First-principles data

| Crystal | Symmetry | Functional | Remark | Result |
|---|---|---|---|---|
| SrLa2Mg9 | R-3m | DFT-r2SCAN | - | interband contribution to ε2 at 0.5 eV 114; interband contribution to ε2 at 0.75 eV 58; interband contribution to ε2 at 1 eV 33; interband contribution to ε2 at 1.25 eV 23; interband contribution to ε2 at 1.5 eV 23; interband contribution to ε2 at 2 eV 14 |
| HoRe2 | P63/mmc | DFT-r2SCAN | metallic, and in good metals electrons carry most of the heat | K/G 3.89; longitudinal sound velocity 4.26 km s⁻¹; shear sound velocity 1.87 km s⁻¹; Debye velocity 2.11 km s⁻¹; characteristic Debye temperature Θ 238 K; κph,min 0.64 W/m·K |
| MoCoB | Pnma | DFT-r2SCAN | - | CIE 1976 lightness 82; a* value 1; CIELAB b* 4; C* value in CIELAB color space 4 |
| LaNiRhAs2 | P4/nmm | DFT-r2SCAN | - | DOS-weighted average of E − EF over occupied Rh 4d states -2.92 eV; occupation n_4s per As atom 1.5; DOS-weighted average of E − EF over occupied As 4s states -11.85 eV; occupation n_4p per As atom 3.5; DOS-weighted average of E − EF over occupied As 4p states -4.28 eV |
| CaAu6Bi2 | P3m1 | DFT-r2SCAN | - | occupation n_5d per Au atom 9.8; DOS-weighted average of E − EF over occupied Au 5d states -4.33 eV; occupation n_6s per Bi atom 2.0; DOS-weighted average of E − EF over occupied Bi 6s states -10.80 eV; occupation n_6p per Bi atom 3.4; DOS-weighted average of E − EF over occupied Bi 6p states -2.98 eV |
| Co3GaGe2 | P6/mmm | DFT-r2SCAN | - | interband contribution to ε2 at 0.5 eV 88; interband contribution to ε2 at 0.75 eV 44; interband contribution to ε2 at 1 eV 31; interband contribution to ε2 at 1.25 eV 26; interband contribution to ε2 at 1.5 eV 19; interband contribution to ε2 at 2 eV 14 |
| Ni3Sn-type CrCo3 | - | DFT-r2SCAN | - | magnetic polarization J 0.34 T; spin polarization P at the Fermi energy -61 % |
| Na3Ni2RuO6 | C2/m | r²SCAN+U shifted to the HSE06 gap | - | n(589 nm, E ⊥ ab) 2.24; b-axis refractive index at 589 nm 3.24; a-axis refractive index at 589 nm 3.28 |
| CePtIn | P-62m | DFT-r2SCAN | - | ΔHf -1.06 eV atom⁻¹ |
| Ag2TiTe3 | C2/m | r²SCAN+rVV10 shifted to the HSE06 gap | - | b-axis refractive index at 589 nm 3.16; RI at 589 nm (21° from the c axis) 3.82; refractive index at 589 nm for light polarized at 20° to a 4.44 |
| BaNb3Te3 | P21/m | DFT-HSE06 | - | max abs(m) in Nb atomic spheres 0.39 μ_B |
| Ir3Zn2Si | Cmmm | DFT-r2SCAN | - | absorption cross section per unit volume of a small sphere in water from 400 to 700 nm 15 μm²/μm³; absorption cross section per unit volume of a small sphere in water from 700 to 1350 nm 8.1 μm²/μm³ |
| Sr2TaPt7P3 | I-4m2 | DFT-r2SCAN | - | first-neighbor distance r(Pt–P) 2.36 Å; dNN(Pt–Pt) 2.78 Å; first-neighbor distance r(Ta–Pt) 2.78 Å; first-neighbor distance r(Sr–P) 3.07 Å |
| BPSe4 | I-4 | DFT-r2SCAN | - | boron electric field gradient (Vzz) 0.156 ×10²¹ V/m²; ηQ(B) 0.00; B NQCC (absolute value) 0.153 MHz; max. NQR freq. (B) 0.077 MHz; phosphorus electric field gradient (Vzz) 0.25 ×10²¹ V/m²; ηQ(P) 0.00 |
| ThTiSi3 | P63/mmc | DFT-r2SCAN | - | ⟨q_Bader⟩(Th) 1.78 e; ⟨q_Bader⟩(Ti) 1.18 e; ⟨q_Bader⟩(Si) -0.99 e |
| YMgPd4Zn2 | R-3m | DFT-r2SCAN | - | ΔHf -0.68 eV atom⁻¹ |
| LaRh2Zn4 | P42/mnm | DFT-r2SCAN | - | ⟨q_Bader⟩(La) 1.53 e; ⟨q_Bader⟩(Rh) -1.02 e; ⟨q_Bader⟩(Zn) 0.13 e |
| La4Ir2In5 | P2/m | DFT-r2SCAN | - | width of the energy range where the principal components of Re ε differ in sign 0.00 eV; absorptive part ε2 of the interband dielectric function averaged from 800 to 2500 nm 42 |
| CsRh(SO4)2 | P-3 | r²SCAN shifted to the HSE06 gap | - | photon energy at which the direct absorption coefficient reaches 1 μm⁻¹ 4.01 eV; calculated absorption threshold measured from the band-gap energy 0.02 eV; photon energy at which the direct absorption coefficient reaches 10 μm⁻¹ 4.15 eV; absorption coefficient at 589 nm from direct transitions 0.00 per μm; limiting efficiency of a 0.5-micrometre-thick solar cell based on the direct absorption spectrum 0.0 % |
| K2TcBr2Cl4 | C2/m | r²SCAN+rVV10 | - | potassium electric field gradient (Vzz) 0.25 ×10²¹ V/m²; ηQ(K) 0.29; K NQCC (absolute value) 0.367 MHz; max. NQR freq. (K) 0.186 MHz; technetium electric field gradient (Vzz) 2.76 ×10²¹ V/m²; ηQ(Tc) 0.03 |
| ZrGa3 | Pm-3m | DFT-r2SCAN | - | ⟨q_Bader⟩(Zr) 1.31 e; ⟨q_Bader⟩(Ga) -0.44 e |
| CaLa2YRh | P4/mmm | DFT-r2SCAN | - | occupation n_4d per Rh atom 8.3; DOS-weighted average of E − EF over occupied Rh 4d states -3.20 eV |
| Sr2PdGe3 | Fmmm | DFT-r2SCAN | - | Sr 4d PDOS at EF (states/eV/Sr atom) 0.31; Pd 4d PDOS at EF (states/eV/Pd atom) 0.25; Ge 4s PDOS at EF (states/eV/Ge atom) 0.013; Ge 4p PDOS at EF (states/eV/Ge atom) 0.38 |
| V4Co5 | I4/mmm | DFT-r2SCAN | - | electronic DOS at the Fermi energy 0.74 per eV per atom |